First-principles data

crystal	case	theory	remark	vertical photoionization energy (electron release from charge -3) [eV]	vertical emission energy if radiative (hole capture at charge -3) [eV]
beta-Si$_{3}$N$_{4}$	C-vacancy pair ($\mathrm{C_{N}}$–$\mathrm{V_{N}}$), N sites with 3 Si ligands, mean bond length 1.74 Å, and 3 Si ligands, mean bond length 1.74 Å, net spin moment 0 μB when the charge is -2 and 1 μB when it is -3	HSE06	the pair isn't bound at some charges; such energies were too low in their lab check	1.07	4.69